When WMoSeTe3 (P3m1) (+2.4% biaxial strain in the (0001) plane) is calculated with rev-vdW-DF2, the calculated smallest direct gap is 0.462 eV.
We ran PBE on Co<sub>8</sub>Ni<sub>5</sub>B<sub>4</sub> (Cmmm) and found that its volume is 10 Å³/atom.
We ran HSE06 on a 2D sheet of CaCdCl<sub>4</sub> and found that its electron affinity is 3.5 eV.
We ran r2SCAN on ordered Ba<sub>0.5</sub>Sr<sub>0.5</sub>HfO<sub>3</sub> (P4/mmm) (+2% uniaxial deformation along [110]) (remark: doubtful: the cells may differ in a second way, such as a distortion that only some of them made, so their differences needn't come from the stated change) and found that its calculated smallest direct gap is 4.334 eV.